DFT results

* rhombohedral MnSe in R-3m, under biaxial strain of -1% in the (11-20) plane: GGA-PBEsol highest zone-centre vibration of the computed cell 178.4 cm⁻¹, largest spin moment on one atom 4.031 μB, energy relative to the unstrained cell 1.611 meV/atom, mean in-plane stress, positive in tension -1.406 GPa
* orthorhombic Al2Ge3N8Zn3 in Cmm2, under biaxial strain of +2.25% in the (001) plane: GGA-PBEsol longest distance from Al to its first shell of neighbours 2.016 Å, strain normal to the (001) plane -3.064 %
* rhombohedral PbSSeZn in R3m: GGA-PBE computed band gap 0.91 eV
* tetragonal AlCu in P4/mmm, +2% biaxial strain in (110), no Poisson relaxation: PET-OMAD-S (machine-learned potential) (remark: doubtful: it relaxed to a cell whose proportions differ from the given one's by over 8%; without LO-TO splitting) top optical phonon 235 cm-1
* tetragonal AlAs3Ga2 in I-4m2, in the In2AlAs3 lattice: PET-OMAD-S (machine-learned potential) bulk modulus 34 GPa
* CdHg2S3 in P3m1: Stillinger-Weber (force field) volume 25.0 Å³/atom
* tetragonal MgO2Sn in P4mm: SCAN (remark: doubtful: it includes the strain energy of another functional's geometry) energy of formation -1.95 eV/atom
* cubic Ba2NbO6Ru in Fm-3m: GGA-PBE volume 13.5 Å³/atom
* hexagonal H3O9P3Sc2 in P63/m: GGA-PBE (remark: without LO-TO splitting) top optical phonon 2424 cm-1
* GeSiO4 in C2: HSE06@PBE computed smallest direct gap 6.101 eV
* orthorhombic CaO6SrTi2 in Amm2: GGA-PBE hole mass (harmonic mean over directions) 1.256 m_e
* HfTi4Se10 in P-3m1, -3.6% biaxial strain in the (0001) plane: PBE+D3(BJ) volume 20.1 Å³/atom
* NbPdS6Ta, sheet, uniaxial Δa/a_0 = +6% at fixed transverse dimensions, with a the shortest lattice vector: GGA-PBE density of states within about 0.2 eV of the Fermi level 0.083 states/eV per atom, energy relative to the unstrained cell 34.82 meV/atom, uniaxial stress, positive in tension 5.453 N/m
* cubic CrN4Zr3 in Pm-3m: SCAN (remark: doubtful: it includes the strain energy of another functional's geometry) energy of formation -1.70 eV/atom
* tetragonal Cd5S2Se2Te in I-4m2, -3% uniaxial strain parallel to [001]: r2SCANh computed band gap 1.60 eV
* Mg2Zn3O5 in Cm: rigid-ion Morse (force field) lowest optical phonon at the zone centre (negative if imaginary) 116.8 cm⁻¹